As measured, Ga2O3 (β, C2/m) has a shear modulus of 88 GPa (Voigt average from measured single-crystal stiffnesses) and a Young's modulus of 228 GPa (single crystal). DFT-r2SCAN gives Ga2O3 in P6_1 a modulus of rigidity (G) of 33 GPa and a Young's modulus E of 85 GPa.